| Compound | Symmetry | System | Method | Adsorption energy of whole O2 in RPBE [eV] |
|---|---|---|---|---|
| ZnAgZr(001) surface | #129 | - | RPBE | -0.25 |
| InPd3Er2(11-20) surface | #164 | - | RPBE | -3.53 |
| telluropalladinite (Pd9Te4) | - | (001) surface | RPBE | -0.25 |